First-principles data

monoclinic Al7GeC4O4 (C2/m, No. 12), two widely spaced dopants / DFT (r2SCAN) / shortest Ge–Ge distance: 5.213 Å
monoclinic Bi6O3GeS5 (Cm, No. 8), close dopant pair / r2SCAN+rVV10 / shortest Ge–Ge distance: 3.287 Å
orthorhombic Au16Al7Ge (Cmmm, No. 65), intermediate pair configuration / DFT (r2SCAN) / shortest Ge–Ge distance: 4.769 Å
monoclinic K6Pt3Ge2C16N18 (C2/m, No. 12), intermediate pair configuration / hybrid DFT (HSE06) / shortest Ge–Ge distance: 2.420 Å
orthorhombic Mn6Co2Al7Ge (Amm2, No. 38), close dopant pair / DFT (r2SCAN) / shortest Ge–Ge distance: 2.748 Å
monoclinic In2Al9GeAs2Sb10 (Pm, No. 6), close dopant pair / DFT (r2SCAN) / shortest Ge–Ge distance: 4.378 Å
monoclinic Zr9Si15Ge2C22 (Cm, No. 8), two widely spaced dopants / DFT (PBEsol) / shortest Ge–Ge distance: 9.031 Å
orthorhombic Ti8Al7Ge (Immm, No. 71), close dopant pair / DFT (r2SCAN) / shortest Ge–Ge distance: 3.018 Å